rhenium cluster containing 2 atoms, supported on titanium(0001) (most stable flat-lying geometry) was studied in DFT-PBEsol (remark: includes a change of the slab's own moment; the program warned about an electronic state; the slab's magnetism may be an artefact), where its shortest Re-Re distance within the cluster equals 2.56 Å, its shortest distance to a surface Ti atom equals 2.37 Å, its net Hirshfeld spin moment on the cluster equals 0.0 μB and its adhesion energy against the free cluster frozen in this shape (positive if bound) equals 12.63 eV.